compound	theory	remark	reaction threshold energy from thermochemistry at 0 K [eV]
gas-phase dissociative electron attachment e⁻ + HfCp(NH2)2 → HfCp(NH2) + NH2⁻	PBE0-D3(BJ)//ωB97X-D3(BJ)	not checked against measurements	3.85